First-principles data

Within r²SCAN+rVV10, the reaction Fe(CO)5 → Fe(CO)4* + CO (neutral ligand's displacement) on hydroxylated α-Al2O3(0001), with 15.3 bridging OH per nm² (1.37 nm² cell) is found to have a TS distance between the Fe and O atoms that become bonded of 2.86 Å, a R(Fe-C) in the transition-state geometry, bond broken of 2.83 Å and a lower-bound estimate of the transition structure's imaginary frequency of 126 1/cm.